Simulation summary

| crystal | symmetry | method | result |
|---|---|---|---|
| InGa2AlN2Sb2 | Pm | r2SCAN+SOC | formation energy from the elements -0.12 eV per atom |
| Al1 Cu1 Nb1 Ru1 | F-43m, no. 216 | HSE06 | near-Fermi-level density of states (DOS, window half-width ≈ 0.2 eV) 0.713 states/eV per atom; mean magnitude of the group velocity on the Fermi surface 3.479 10⁵ m/s |